Computed values

Q: What does DFT (r2SCAN) give for ScTiCu4ZnGa (P4/mmm)?
A: The mean Bader charge (Sc) is 1.52 e, the mean Bader charge (Ti) is 1.36 e, the mean Bader charge (Cu) is -0.64 e, the mean Bader charge (Zn) is -0.19 e and the mean Bader charge (Ga) is -0.12 e.

Task: estimate the r2SCAN+U result for Na2SrV3O9 (P21/c).
Answer: energy above hull 0.0 meV/atom and density 3.55 g/cm³